Computed values

Within DFT-PBEsol, Pb substituting for Sn in BeAg2SnSe4 in I-42m (1 in 4) is found to have an average DOS within approximately ±0.4 eV of the Fermi level of 0.276 states/eV per atom.
Tiᵢ⁰ in Ti₇Co₃ in P6₃mc, No. 186 (periodic cell with 40 atoms) was studied in DFT-PBEsol, where its average DOS within approximately ±0.4 eV of the Fermi level equals 1.186 states/eV per atom.
Within SCAN, Zr_{Ti} (site 1 of 2) in titanium trialuminide in I4/mmm, No. 139 (with 12.5% zirconium) is found to have an average DOS within approximately ±0.4 eV of the Fermi level of 0.361 states/eV per atom.
Zr2Ti2CrN5 in R3m was studied in r2SCAN+rVV10, where its average DOS within approximately ±0.4 eV of the Fermi level equals 0.331 states/eV per atom, its degree of spin polarisation around EF equals -7.28 % and its max. atomic spin moment ms equals 2.414 μ_B.
SrAuAg2 in R3m was studied in DFT-PBEsol, where its average DOS within approximately ±0.4 eV of the Fermi level equals 0.341 states/eV per atom.
A neutral Nb vacancy (next to 5 Cu and 4 Nb) in Nb3Cu in P4/nmm (32-atom cell) was studied in DFT-PBEsol, where its average DOS within approximately ±0.4 eV of the Fermi level equals 0.948 states/eV per atom.
A neutral Co vacancy in ScCoP in Pnma (24-atom cell) was studied in DFT-PBEsol, where its average DOS within approximately ±0.4 eV of the Fermi level equals 0.676 states/eV per atom, its degree of spin polarisation around EF equals -2.90 %, its total magnetic moment per cell equals 1.752 μ_B and its max. atomic spin moment ms equals 0.342 μ_B.
ZrTa₂MoS₈ in Pmm2, No. 25 was studied in DFT-r2SCAN, where its average DOS within approximately ±0.4 eV of the Fermi level equals 0.354 states/eV per atom, its degree of spin polarisation around EF equals 17.22 % and its max. atomic spin moment ms equals 0.339 μ_B.
V_{Hf}⁰ (site 1 of 2) in Hf₄Nb₂C₃N₃ in P2/m, No. 10 (periodic cell with 24 atoms) was studied in r2SCAN+D3(BJ), where its average DOS within approximately ±0.4 eV of the Fermi level equals 0.261 states/eV per atom.
Within DFT-PBEsol, AuCu7Sn8 in P2/m is found to have an average DOS within approximately ±0.4 eV of the Fermi level of 0.332 states/eV per atom.
Within DFT-HSE06, NbW₄Mo in P3m1, No. 156 is found to have an average DOS within approximately ±0.4 eV of the Fermi level of 0.345 states/eV per atom.
Within MS1, a neutral O interstitial in HfZrAg in P4/nmm (24-atom cell) is found to have an average DOS within approximately ±0.4 eV of the Fermi level of 0.773 states/eV per atom.
Within optB88-vdW, Sc₃NiZn₂ in C2/m, No. 12 is found to have an average DOS within approximately ±0.4 eV of the Fermi level of 0.764 states/eV per atom.
Co₃NiAg₂Sb₈ in Cm, No. 8 was studied in DFT-HSE06, where its average DOS within approximately ±0.4 eV of the Fermi level equals 0.384 states/eV per atom.
NbMoS3Se in Cm was studied in HSE06+D3(BJ), where its average DOS within approximately ±0.4 eV of the Fermi level equals 0.196 states/eV per atom, its degree of spin polarisation around EF equals 6.53 % and its max. atomic spin moment ms equals 0.450 μ_B.
W_{Al} in A15 triniobium aluminide in Pm3̄n, No. 223 (1 of 8 replaced) was studied in DFT-PBEsol, where its average DOS within approximately ±0.4 eV of the Fermi level equals 1.129 states/eV per atom.
Within DFT-PBEsol, Zn_{Sn} in YRh₃Sn₂ in P6mm, No. 183 (1 of 12 replaced) is found to have an average DOS within approximately ±0.4 eV of the Fermi level of 0.397 states/eV per atom.
Within SOGGA11, Fe₁₀O₁₁ in P1̄, No. 2 (remark: not the ground state) is found to have an average DOS within approximately ±0.4 eV of the Fermi level of 0.712 states/eV per atom, a degree of spin polarisation around EF of -45.61 % and a max. atomic spin moment ms of 3.750 μ_B.
BaSrPtZn in R3m, No. 160 was studied in MS-B86bl, where its average DOS within approximately ±0.4 eV of the Fermi level equals 0.719 states/eV per atom.
Within DFT-r2SCAN, As_{Ti} (next to 10 Pd and 4 Ti) in Ti₃Pd₅ in P4/mmm, No. 123 (with 8.33% arsenic) is found to have an average DOS within approximately ±0.4 eV of the Fermi level of 0.757 states/eV per atom.
Zr₄CN₃ in P4/mmm, No. 123 was studied in DFT (LDA), where its average DOS within approximately ±0.4 eV of the Fermi level equals 0.303 states/eV per atom.
V_{Si}⁰ in Sr₂CuSi in R3m, No. 160 (periodic cell with 28 atoms) was studied in OFR2, where its average DOS within approximately ±0.4 eV of the Fermi level equals 0.678 states/eV per atom.
Within TPSS, Heusler ZrRu₂Sn is found to have an average DOS within approximately ±0.4 eV of the Fermi level of 0.212 states/eV per atom.
A neutral B vacancy in ScIrCoB2 in I-4m2 (25-atom cell) was studied in r2SCAN+rVV10, where its average DOS within approximately ±0.4 eV of the Fermi level equals 0.533 states/eV per atom.